Simulation summary

ZrSi$_{2}$ in Cmcm, substitutional C on the Si site (C$_{\mathrm{Si}}$), 4c silicon site, first neighbor another silicon atom 2.39 Å away
functional: PBEsol + defect scattering theory
remark: not checked against measurements
residual resistivity in the dilute limit (averaged over directions): 5.33 μΩ cm per at.%